First-principles data

## peroxide defect formed by hole self-trapping (charge state +2) in amorphous In-Ga-Zn-O (In:Ga:Zn = 2:1:2), on atoms within a few Å of an O site at the top of the valence band, originally bonded to Ga at 1.90 Å, Zn at 1.94 Å, Zn at 2.04 Å, In at 2.11 Å
DD-PBE0 results
remark: a learned potential made the glass; not checked against measurements, and a related check on crystals missed; a single hole may be bound too weakly; one site in one model; includes a lasting rearrangement of the glass
effective correlation energy U: -0.63 eV

## O vacancy near the interface of SiO₂ on Si₀.₅Ge₀.₅(001) strained to Si, 0.7 Å into the amorphous SiO2 from interface 2, at a site bonded to 2 Si
HISS results
remark: one site in one model; includes a wider rearrangement of the stack; the carrier is trapped on other atoms nearby; the same calculation in HSE06 missed its lab check
U_eff (q = 0): 4.40 eV

## interstitial O in a-InGaZnO₄ cooled at a rate of 3 K ps⁻¹, at a site where it rests at charge 0 as a peroxide ion, with O bonded to Ga at 1.89 Å, In at 2.19 Å, and O bonded to Zn at 1.96 Å, In at 2.25 Å, Ga at 2.33 Å
r2SCAN meta-GGA results
remark: a learned potential made the glass; not checked against measurements, and a related check on crystals missed; a single hole may be bound too weakly; one site in one model
effective correlation energy U: -0.33 eV

## silicon dangling bond with back bonds to two silicon atoms and one oxygen atom near the interface of HfO₂/nitrided SiO₂ on (001) silicon, 0.4 Å into the Si from interface 4, the lower (001) face of Si against SiO2
r2SCAN meta-GGA results
remark: one site in one model; the same calculation in HSE06 failed its lab check
U_eff (q = 0): 0.88 eV

## substitutional nitrogen impurity (N_O) in amorphous In-Ga-Zn-O of composition In:Ga:Zn = 3:1:2, at an O site originally bonded to In at 2.03 Å, In at 2.05 Å, In at 2.08 Å
HSE06 (relaxed in HSE06) results
remark: a learned potential made the glass; not checked against measurements, and a related check on crystals missed; one site in one model
effective correlation energy U: 1.47 eV

## O₂ as a molecular interstitial in an amorphous In₂O₃ matrix, at a site beside a void where it rests at charge 0 as a triplet O2 molecule, with O bonded to no metal, and O bonded to no metal
r2SCAN meta-GGA results
remark: a learned potential made the glass; not checked against measurements, and a related check on crystals missed; one site in one model; in a larger cell the conduction band may take its electrons; includes a lasting rearrangement of the glass
effective correlation energy U: -0.53 eV

## As_In point defect close to the Al₂O₃/InAs(001) interface, In-terminated on the InAs side, 6.8 Å into the InAs from interface 1, the upper cation-terminated (001) face of InAs against Al2O3, at a site bonded to 4 As
r2SCAN meta-GGA results
remark: one site in one model; the same calculation in HSE06 missed its lab check
U_eff (q = +1): 0.07 eV
U_eff (q = 0): 0.94 eV

## near-interface Si dangling bond with two C and one N back-bonds at nitrided SiO$_{2}$ on 4H-SiC(11-20), Δz = 0.7 Å into 4H-SiC from interface 2
TASK results
remark: one site in one model; the same calculation in HSE06 failed its lab check
U_eff (q = 0): 1.56 eV

## substitutional nitrogen impurity (N_O) in amorphous In-Ga-Zn-O of composition In:Ga:Zn = 1:1:2, at an O site originally bonded to Ga at 1.88 Å, Zn at 2.02 Å, Zn at 2.07 Å, Zn at 2.08 Å
HSE06 hybrid DFT results
remark: a learned potential made the glass; not checked against measurements, and a related check on crystals missed; a single hole may be bound too weakly; one site in one model; may include the glass's own relaxation; includes a lasting rearrangement of the glass
effective correlation energy U: -0.03 eV

## Ge vacancy near the SiO₂/strained Si₀.₇₅Ge₀.₂₅(001) interface (in-plane lattice parameter of Si), 2.1 Å into the Si0.75Ge0.25 from interface 1, at a site bonded to 1 Ge + 3 Si
HISS results
remark: one site in one model; the defect moves or rebonds away from this site; includes a wider rearrangement of the stack; a lower state of another sort isn't counted; the same calculation in HSE06 missed its lab check
U_eff (q = 0): 1.14 eV
U_eff (q = -1): 0.00 eV

## H_i near the pseudomorphic Si₀.₅Ge₀.₅/Si(001) interface, 7.4 Å into the Si0.5Ge0.5 from interface 1, bonded to 1 Ge + 1 Si at charge +1, bonded to 1 Si at charge -1
r2SCAN meta-GGA results
remark: one site in one model; the same calculation in HSE06 missed its lab check
U_eff (q = 0): -0.44 eV

## interstitial oxygen in amorphous indium gallium zinc oxide (In:Ga:Zn = 1:3:6), at a site where it rests at charge 0 as a peroxide ion, with O bonded to Zn at 2.04 Å, In at 2.27 Å, Zn at 2.34 Å, and O bonded to Zn at 1.99 Å, Zn at 2.12 Å
r2SCAN meta-GGA results
remark: a learned potential made the glass; not checked against measurements, and a related check on crystals missed; a single hole may be bound too weakly; one site in one model
effective correlation energy U: 0.14 eV

## O vacancy near the amorphous SiO₂/amorphous InGaZnO₄ interface, 1.3 Å into the amorphous InGaZnO4 from interface 1, at a site bonded to 1 Ga + 2 In
TASK results
remark: one site in one model; not converged with the cell's size; a lower structure may be missing; the same calculation in HSE06 missed its lab check
U_eff (q = +1): -1.06 eV

## substitutional nitrogen impurity (N_O) in amorphous In-Ga-Zn-O of composition In:Ga:Zn = 2:2:1, at an O site originally bonded to In at 2.04 Å, In at 2.06 Å, In at 2.07 Å
HISS results
remark: a learned potential made the glass; not checked against measurements, and a related check on crystals missed; a single hole may be bound too weakly; one site in one model
effective correlation energy U: 0.11 eV

## interstitial H near the interface of SiO2 on Si(001) under 1.5% biaxial tension, 5.5 Å into the amorphous SiO2 from interface 1, bonded to 1 O at charge +1, bonded to 1 Si at charge -1
TASK results
remark: one site in one model; the same calculation in HSE06 missed its lab check
U_eff (q = 0): -1.27 eV

## N on O's site in amorphous In-Ga-Zn oxide (In:Ga:Zn = 2:3:1), at an O site originally bonded to Ga at 1.83 Å, In at 2.01 Å, In at 2.33 Å
r2SCAN meta-GGA results
remark: a learned potential made the glass; not checked against measurements, and a related check on crystals missed; a single hole may be bound too weakly; one site in one model
effective correlation energy U: 0.45 eV